Computed values

GGA-PBEsol run on F at the Rh(111)/Ti(0001) coincidence interface, one solute per 1.00 nm² of interface, lattice-matched at 16:13 surface cells with a 13.9° twist, mismatch strain of 1.6% and 1.6% taken up by Ti (remark: the same calculation in r2SCAN missed its lab check; an idealized interface, with no sites tried inside the Ti; a lower structure may exist; the conductor would break within itself first) finished: Rice-Wang change in the work of separation per solute atom (negative if embrittling) (solute on the Rh fracture surface) = 0.69 eV
r²SCAN run on Zr at the Σ13 (320)[001] symmetric tilt grain boundary in fcc Cu, one solute atom per 0.69 nm² (remark: only its sign was checked against measurements) finished: Rice-Wang change in the work of separation per solute atom (negative if embrittling) (solute at its most stable site on either fracture surface) = 0.83 eV, change in the work of separation per area (solute at its most stable site on either fracture surface) = 0.19 J/m²